Computed values

pristine Cu(111), ordered monolayer of the phosphonic acid C6H2F5O3P (R-PO(OH)2 → RPO3H* + ½ H2, R = pentafluorophenyl) | optB88-vdW on rev-vdW-DF2 geometries (remark: not checked against measurements; a small difference, which magnifies errors) | ΔE per added molecule (2.60 → 3.04 molecules/nm², ΔE < 0 favorable) -4.0 eV | ΔE per added molecule (3.04 → 3.64 molecules/nm², ΔE < 0 favorable) -2.4 eV
amorphous SiO2 surface with an OH density of 4.1 nm⁻², inhibitor layer of aniline (bound by aniline + OH* → C6H6N* + H2O), lateral cell area: 1.45 nm² | HSE06-D3(BJ)//r2SCAN+rVV10 (remark: r2SCAN+rVV10 missed its lab check on layers' densities and losses; one patch of a glass that a learned potential made; the slab has a lower form; this layer may not form) | reaction energy per added molecule from 0 to 0.7 per nm² -0.05 eV | reaction energy per added molecule from 0.7 to 1.4 per nm² -0.03 eV | reaction energy per added molecule from 1.4 to 2.1 per nm² -0.01 eV | reaction energy per added molecule from 2.1 to 2.8 per nm² 0.14 eV
amorphous HfO2 surface with an OH density of 6.7 nm⁻², inhibitor layer of benzotriazole (bound by benzotriazole + OH* → C6H4N3* + H2O), lateral cell area: 1.19 nm² | ωB97M-V//r2SCAN+rVV10 (remark: r2SCAN+rVV10 missed its lab check on layers' densities and losses; one patch of a glass that a learned potential made) | reaction energy per added molecule from 0 to 0.8 per nm² -0.46 eV | reaction energy per added molecule from 0.8 to 1.7 per nm² -0.36 eV | reaction energy per added molecule from 1.7 to 2.5 per nm² -0.84 eV | reaction energy per added molecule from 2.5 to 3.3 per nm² -0.41 eV | reaction energy per added molecule from 3.3 to 4.2 per nm² -0.27 eV | reaction energy per added molecule from 4.2 to 5 per nm² 0.70 eV